{"formula": "B20 PtAl", "sg": "P2_13", "case": "+1.6% (111) biaxial strain", "xc": "EAM (force field)", "lowest optical phonon at the zone centre (negative if imaginary) [cm⁻¹]": 42.06}